- amorphous InGaZnO4 of low density (5.24 g/cm³), O atom (neighbours Ga at 1.80 Å (which has 4 O), Zn at 1.92 Å (4 O), In at 2.16 Å (5 O); 3.18 Å from the defect) at an O vacancy holding one H (charge +1; as H on metal; the missing O was bonded to 2 In, 1 Ga and 1 Zn; nearest metals Ga at 1.8 Å, Zn at 2.0 Å, In at 2.5 Å, In at 3.1 Å and In at 3.7 Å): r2SCAN (remark: not checked against measurements; a learned potential made the glass; without the cell's charged background, about 0.2 eV higher per unit of positive charge; with the core hole its sign may differ) initial-state O 1s binding-energy shift (relative to its element's mean in the defect-free film) -0.81 eV, initial-state O 1s binding-energy shift (relative to the same atom without the defect) -0.63 eV